Simulation summary

V₂O₅(001)/Al₂TiO₅(010) heterostructure by r²SCAN+rVV10 with HSE06 band edges -> hole barrier from V₂O₅ into Al₂TiO₅ -1.45 eV, electron barrier from Al₂TiO₅ into V₂O₅ -3.34 eV
Fm-3m CeO2(111) on R-3m Bi2Te3(0001) by r²SCAN+rVV10 with HSE06 band edges -> hole barrier from CeO₂ into Bi₂Te₃ -1.90 eV, electron barrier from Bi₂Te₃ into CeO₂ 1.32 eV
BaO(100)/Rb₂S₃(010) heterostructure by r²SCAN+rVV10 with HSE06 band edges -> hole barrier from BaO into Rb₂S₃ 0.0942 eV, electron barrier from Rb₂S₃ into BaO 0.926 eV
ZnGa₂O₄(100)/InN(11-20) heterostructure by r²SCAN+rVV10 with HSE06 band edges -> hole barrier from ZnGa₂O₄ into InN -2.29 eV, electron barrier from InN into ZnGa₂O₄ 1.45 eV